1. Si in Fd-3m, cleavage through a sheet of Bi on Si sites in the (100) plane, 1.69 Bi per nm² or 1 per 4 primitive cells of the plane, neutral cell, cut between atomic planes 1.36 Å apart: r2SCAN (remark: on a k-mesh that may miss the band edges) calculated energy gap E_g with the separation across the cleavage plane rigidly increased by 0.25 Å 0.00 eV, calculated energy gap E_g with the separation across the cleavage plane rigidly increased by 0.45 Å 0.00 eV, calculated energy gap E_g with the separation across the cleavage plane rigidly increased by 0.54 Å 0.00 eV, calculated energy gap E_g with the separation across the cleavage plane rigidly increased by 0.65 Å 0.00 eV, calculated energy gap E_g with the separation across the cleavage plane rigidly increased by 0.9 Å 0.00 eV, calculated energy gap E_g with the separation across the cleavage plane rigidly increased by 1.4 Å 0.00 eV